formula & space group & method & remark & energy of mixing from Ti2MoNi and Ti2MoRh in the Fm-3m structure [meV/atom] \\
\hline
Ti$_8$Mo$_4$Ni$_3$Rh & Pm-3m & MS-PBEl & doubtful: it includes the strain energy of another functional's geometry & -4.628 \\